Calculated properties

MACE-MPA-0 (machine-learned potential) run on Ga₅BAs₆ [P31m] finished: volume per atom = 22.0 Å³/atom
DFT-PBE run on NiGa₂S₄, V_Ga⁰ in a sheet, 28-atom cell finished: total spin magnetic moment of the cell = 4.999 μ_B, maximum local spin moment = 1.042 μ_B
GLLB-SC run on Ge₄S₂SeTe [Pm], 2D sheet, 1 layer finished: computed E_gap = 0.78 eV
PBE+D3 run on Bi4SSe5, Pb substituting for Bi (site 2 of 4) in a sheet, 1 in 8 (remark: doubtful: the moment doesn't fit the electron count, so bands are partly filled on this k-mesh) finished: total spin magnetic moment of the cell = 0.738 μ_B, maximum local spin moment = 0.077 μ_B
DFT-PBEsol run on PtPdSi₂ (0 1 0) [P2₁/m], 7.1 Å film (remark: doubtful: it includes the strain energy of another functional's geometry) finished: surface energy = 1.62 J/m2
DFT-PBE run on GaAlNAs (112̄0) [R3m], 3.5 Å film finished: computed minimum direct energy gap = 2.235 eV
optB88-vdW run on Al₅GaN₆, (101̄0) thin film, about 9 Å thick ({11-20} on the underlying hexagonal axes) finished: EA = 3.10 eV
HSE06@PBE run on W₃S₅Te [Cm], 2D sheet, 1 layer (remark: doubtful) finished: valence band maximum below the vacuum level = 5.26 eV